Formula	Space group	Case	Theory	Remark	Result
niobium(III) nitride (NbN)	P-6m2	neutral N vacancy, rich limits set by the pure elements or spontaneous vacancies, ignoring other compounds	PBEsol on r2SCAN geometries	not checked against measurements	formation energy under Nb-rich conditions 1.97 eV; formation energy under N-rich conditions 4.64 eV
gaseous Hf(OEt)4	-	name: tetraethoxohafnium	B2GP-PLYP-D3(BJ)//ωB97X-D3(BJ)	not checked against measurements	IE_v 9.33 eV; adiabatic ionization energy (AIE) 8.89 eV
CF3* dissociation to CF2* + F* at the (110) surface of molybdenum	-	-	r2SCAN+rVV10//rev-vdW-DF2	the same calculation in rev-vdW-DF2 missed its lab check; further bonds break past the saddle	activation barrier relative to the adsorbed reactant 0.14 eV
neutral hydrolysis of the B-F bond of [BF3-F]⁻ in water	-	3 further explicit waters, in pure water, direct path with no adduct	DLPNO-CCSD(T)/CBS//B3LYP-D4 plus ωB97M-V/SMD solvation	this method missed its lab check; the change with temperature is unreliable	log10 of the reaction rate per bond in 1/s from the Eyring equation for pure water at 80 °C -8.0; log10 of the reaction rate per bond in 1/s from the Eyring equation for pure water at 160 °C -5.0
C9La7Os4	C2/m	r2SCAN structure, axes b < c < a	r2SCAN + Boltzmann transport with a constant mean free path	this method missed its lab check	nH(295 K) from the magnitude of the mean Hall coefficient 0.659 ×10²² cm⁻³; Hall-effect mobility at 295 K per nm of carrier mean free path 1.53 cm²/(V s)
AlN(10-10), with one OH on each top Al and one H on each top N, after replacing 2.2 OH per nm² by F	-	reaction OH(surface) + HF(g) → F(surface) + H2O(g), 0.93 nm² cell	RPBE//r2SCAN+rVV10	not checked against measurements; the starting surface has a lower form	mean reaction energy between zero coverage and this coverage -0.53 eV; average reaction energy from 1.1 per nm² to this coverage -0.55 eV
α-cristobalite SiO2(101) slab bearing 4.9 single silanols (≡Si-OH) per square nanometer of surface	-	band of the Si-O stretch of O bonded to Hf and Si (mixed with the Hf-O stretch of O bonded to Hf and Si; one mode per cell) at the reacting site before the step Hf-O-H* + ZrCl4 → Hf-O-ZrCl3* + HCl (earlier: HfCl4 binds at O-H and loses Cl as HCl, then H2O replaces the grafted group's Cl with OH, releasing HCl (three times)), 1.6 nm² cell	PBEsol	not checked against measurements	surface-normal component of the infrared intensity per cell 220 km/mol
SiFCH3(ads) → CH3(ads) + SiF(ads) on C54-phase TiSi2(111) with Si termination	-	-	rev-vdW-DF2	the surface itself rearranges	length of the breaking C-Si bond in the transition state 2.25 Å; ν_imag of the transition state (magnitude, slab frozen) 209 cm⁻¹; net charge on the adsorbate at the saddle point (Bader partitioning) -0.44 e; zero-point vibrational energy correction to the forward reaction barrier -0.03 eV
amorphous Hf0.5Zr0.5O2 on amorphous SiO2	-	mean line of the regular O atoms inside the amorphous SiO2 in a stack	HSE06 ΔSCF	one small model of the interface; includes this model's interface dipole	O 1s chemical shift from the average binding energy in the bulk-like region of the amorphous Hf0.5Zr0.5O2 1.87 eV
gaseous Ag(allyl)	-	name: (allyl)silver	ωB97M-V without VV10//ωB97X-D3(BJ)	not checked against measurements	orientationally averaged static electronic polarizability 12.3 Å^3
the aqueous reaction HCl + Ta(O)(OH)2(OTa(O)(OH)2) → Ta(O)Cl(OH)2 + Ta(O)(OH)3	-	undissociated molecules at 1 mol/L in pure water, no explicit solvent	ωB97M-V/C-PCM//B3LYP-D4	checked against only a few measurements	free-energy change ΔG from reactants to products at 25 °C -8.8 kJ mol⁻¹
H3O⁺-assisted hydrolysis of NbO(OH)2–ONbO(OH)2 (a cluster mimicking Nb2O5) at the Nb–O bond in water	-	3 further explicit waters, etchant at 1 mol/L, hydrolysis	ωB97M-V/C-PCM//B3LYP-D4	this method missed its lab check; includes the metal's uptake of water; the metal may hold too few waters; forms with a further bridge, which can be much lower, were left out	ΔGRC relative to isolated reactants (T = 25 °C) -24.9 kJ mol⁻¹; G_rel of the product complex (25 °C, reference: infinitely separated reactants) 48.7 kJ mol⁻¹
4H-carborundum	P63mc	vacancy-assisted diffusion of substitutional Te on Si sites, path: the lowest for long-range travel within one plane, charge +1	HSE06	not checked against measurements	activation barrier for hopping 6.24 eV
the gas-phase dissociation NMe2⁻ → NMe + CH3⁻	-	parent molecule: dimethylaminyl radical	ωB97M-V//ωB97X-D3(BJ)	not checked against measurements	reaction energy for dissociation at 0 K 3.50 eV
m-hafnium(IV) oxide	-	Ru in an interstitial position, in its lowest form at each charge	HSE06	the supercell may bias an open shell's anisotropy; not checked against measurements	formation enthalpy change ΔHf of the defect (q = +1, EF = E_VBM) at -1.5% hydrostatic volumetric strain 170 meV; formation enthalpy change ΔHf of the defect (q = +1, EF = E_VBM) at +1.5% hydrostatic volumetric strain -174 meV; ΔE_form (-2% biaxial strain, (001) plane, q = +1, EF at VBM) 337 meV; ΔE_form (+2% biaxial strain, (001) plane, q = +1, EF at VBM) -320 meV; formation energy relative to the unstrained crystal at -1% strain under [100] uniaxial stress, charge +1, Fermi energy at the valence band edge 71 meV; formation energy relative to the unstrained crystal at +1% strain under [100] uniaxial stress, charge +1, Fermi energy at the valence band edge -72 meV
gallium mononitride (GaN)	-	substitutional Sc impurity at the Ga site, neutral, 1e20 defects/cm³	PBEsol (partly with r2SCAN force constants) + T-matrix and Boltzmann transport	the same calculation in r2SCAN missed its lab check; from a small supercell, whose images affect the defect strongly	average phonon-defect scattering rate at 1 THz due to the mass difference only 0.0060 ns⁻¹; average phonon-defect scattering rate at 1.5 THz due to the mass difference only 0.031 ns⁻¹; average phonon-defect scattering rate at 2 THz due to the mass difference only 0.099 ns⁻¹; average phonon-defect scattering rate at 3 THz due to the mass difference only 0.55 ns⁻¹; average phonon-defect scattering rate at 4 THz due to the mass difference only 2.6 ns⁻¹; average phonon-defect scattering rate at 6 THz due to the mass difference only 19 ns⁻¹